Calculated properties

When unstrained BN (cubic, F-43m) is measured, the band gap is 6.0 eV (uncertainty 0.5 eV, X-ray emission spectra). non-SCC DFTB (tight binding) predicts that BN in F-43m (-0.5% (001) biaxial strain) has a calculated VBM–CBM gap of 8.98 eV.